Computed values

In2Al2PBi3 (#156) by PET-MAD-S 1.6 (machine-learned potential) => lowest optical phonon at the zone centre (negative if imaginary) 24.88 cm⁻¹